Simulation summary

As measured, AgBr (face centered cubic, Fm-3m) has a density of 6.47 g/cm³. vdW-DF-cx predicts that tetragonal AgBr (P4/nmm) has a density of 6.14 g/cm³ and an energy above competing phases of 40 meV/atom.
DFT (PBEsol) gives Pb3TiO6 (P4bm) a density of 8.59 g/cm³.
r2SCAN+rVV10 gives monoclinic Zn2Se7 (C2) a density of 5.07 g/cm³ and a cohesive energy of 2.77 eV/atom.
As measured, LiVO2 (R-3m) has a density of 4.4 g/cm³. r2SCAN+U gives tetragonal LiVO2 (I4_1/amd) a density of 4.25 g/cm³ and an energy above competing phases of 20 meV/atom.
r2SCAN+rVV10 predicts that tetragonal CrSeBr (P4_2/mmc) has a density of 5.09 g/cm³, an energy above competing phases of 16 meV/atom and a cohesive energy of 3.57 eV/atom.
r2SCAN meta-GGA gives tetragonal K2Pd2In (P4/nmm) a density of 3.40 g/cm³, an energy above competing phases of 80 meV/atom, a cohesive energy of 2.72 eV/atom and a states at Fermi level of 0.49 per eV per atom.
r2SCAN meta-GGA predicts that triclinic Pr3AgO6 (P-1) has a density of 6.77 g/cm³ and an energy above competing phases of -10 meV/atom.
r2SCAN+rVV10 gives monoclinic NbICl4 (C2/c) a density of 3.40 g/cm³, an energy above competing phases of 65 meV/atom and a cohesive energy of 3.55 eV/atom.
r2SCAN meta-GGA predicts that rhombohedral K2Ta4O11 (R-3c) has a density of 7.71 g/cm³ and a cohesive energy of 6.83 eV/atom.
r2SCAN meta-GGA gives orthorhombic Nb6Cu4Ga3 (P2_12_12_1) a density of 8.69 g/cm³, an energy above competing phases of 21 meV/atom, a cohesive energy of 5.07 eV/atom and a states at Fermi level of 0.64 per eV per atom.
As measured, CaGa2P2 (P63/mmc) has a density of 3.853 g/cm³ (hexagonal, single crystal, 200 K, X-ray density). r2SCAN+rVV10 gives hexagonal CaGa2P2 (P6_3/mmc) a density of 3.87 g/cm³, an energy above competing phases of -36 meV/atom and a cohesive energy of 3.89 eV/atom.
r2SCAN+rVV10 predicts that triclinic Sc2Ta4O2Se11 (P-1) has a density of 6.46 g/cm³ and a cohesive energy of 5.49 eV/atom.